First-principles data

Calculations on InV2 [I4/mmm, No. 139] (+1.5% [001] uniaxial strain) with HISS yield a theoretical VBM–CBM gap of 0.0 eV. With rVV10, we obtain for Sn2HfS5Se [Cm, No. 8] (-1.5% [001] uniaxial strain) a strain energy E_s of 0.561 meV/atom and a uniaxial normal stress (compression negative) of -0.520 GPa.